Computed values

With r2SCAN, we obtain for ScCu2AlO4 (space group C2/m) (+1.5% biaxial strain in the (001) plane) a calculated band gap of 2.26 eV.

With LAK, we obtain for MgZnV2F10 (space group C2, No. 5) a total magnetic moment per atom of 0.29 μ_B/atom.